Calculated properties

- BaSr7Zn4S12 [Pm]: DFT (PBEsol) formation energy -1.7 eV per atom
- NiZrF6 [Fm-3m]: B3LYP magnetization M 0.2 μ_B/atom